Simulation summary

the gas-phase reaction Cu(dmap)2 + H2O → Cu(OH)(dmap) + Hdmap, dmap: 1-dimethylamino-2-propoxo
functional: PBE0-D3(BJ)
magnitude of the transition state's imaginary frequency: 498 cm-1
O-H distance in the transition state (breaking bond): 1.279 Å
Cu-O distance in the transition state (breaking bond): 2.206 Å
O-H distance in the transition state (forming bond): 1.142 Å
Cu-O distance in the transition state (forming bond): 2.139 Å

gas-phase reaction ZrH4 + NH3 → ZrH3(NH2) + H2
functional: PBE0-D3(BJ)
magnitude of the transition state's imaginary frequency: 1249 cm-1
N-H distance in the transition state (breaking bond): 1.313 Å
Zr-H distance in the transition state (breaking bond): 1.989 Å
H-H distance in the transition state (forming bond): 1.067 Å
Zr-N distance in the transition state (forming bond): 2.166 Å

gas-phase reaction MoHI3 → MoI2 + HI
functional: ωB97M-V
remark: spin-contaminated
magnitude of the transition state's imaginary frequency: 582 cm-1
Mo-H distance in the transition state (breaking bond): 2.528 Å
Mo-I distance in the transition state (breaking bond): 2.762 Å
I-H distance in the transition state (forming bond): 1.643 Å

the gas-phase reaction Be(OiPr)2 → Be(OH)(OiPr) + propene
functional: PBE0-D3(BJ)
magnitude of the transition state's imaginary frequency: 1887 cm-1
C-H distance in the transition state (breaking bond): 1.336 Å
O-C distance in the transition state (breaking bond): 1.963 Å
O-H distance in the transition state (forming bond): 1.309 Å